- Y₂NiGe₆ (space group #38), (010)-oriented surface, 7.9 Å film: optPBE-vdW electron work function 4.29 eV
- Zr₄CoPd (space group #124), (101)-oriented surface, 8.3 Å film: r2SCAN electron work function 3.50 eV
- MgVRu₂ (space group #123), (110)-oriented surface, 4.2 Å film: r²SCAN+rVV10 electron work function 4.65 eV
- arsenopyrite-type RhSb₂, (001)-oriented surface, 12.0 Å film: HSE06 electron work function 4.61 eV
- La2AgSn2 (space group P4/mbm), (100) surface, 15.2 Å film: PBEsol electron work function 2.99 eV
- Pd5Zn (space group P-62m), (10-10) surface, 12.3 Å film: MS-B86bl electron work function 4.45 eV
- Zr4AuAg (space group P4/mmm), (101) surface, 12.5 Å film: optB86b-vdW electron work function 3.50 eV
- Zr₂PtGa₂ (space group #127), (100)-oriented surface, 16.2 Å film: HISS electron work function 3.55 eV
- Pd₂Si (space group #129), (100)-oriented surface, 9.3 Å film: r2SCAN electron work function 4.66 eV [observed: Pd2Si (P-62m): work function = 5.1 eV (approximate mid-value of reported values)]
- TaRuRhGe (space group #119), (100)-oriented surface, 6.0 Å film: r²SCAN+D3(BJ) electron work function 4.55 eV
- BiSb2GaSe6, Zn substituting for Ga in a sheet, 1 in 4: SOGGA (remark: doubtful) electron work function 5.35 eV
- Y₂Ni₃ (space group #64), (110)-oriented surface, 8.8 Å film: LDA electron work function 3.59 eV